At the r2SCAN+rVV10 level, SbP₅ in Cm, No. 8 (remark: without LO-TO splitting) shows a maximum zone-center phonon frequency (no LO-TO splitting) of 458 1/cm.